Simulation summary

SevenNet-l3i5 (machine-learned potential) run on half-Heusler YPdSb [F4̄3m, cubic], (001) in-plane biaxial strain of -1.2% finished: strain energy per atom = 2.744 meV per atom, average in-plane stress (σxx + σyy)/2 (tensile > 0) = -1.531 GPa
GFN1-xTB (tight binding) run on InGa6P7 [R3m], +2% biaxial strain in the (0001) plane, other dimensions held finished: strain energy per atom = 9.122 meV per atom, average in-plane stress (σxx + σyy)/2 (tensile > 0) = 3.050 GPa
PBEsol run on Ir₂SbAsSe₂ [P2₁, monoclinic], -2.25% axial strain along [001] at fixed cross-section finished: strain energy per atom = 9.817 meV per atom, longitudinal stress in uniaxial tension (+) or compression (−) = -7.686 GPa
r2SCAN run on Ag4Au2TaNbS8 [P-4m2], -3% biaxial strain in the (001) plane, other dimensions held finished: strain energy per atom = 10.76 meV per atom, average in-plane stress (σxx + σyy)/2 (tensile > 0) = -2.280 GPa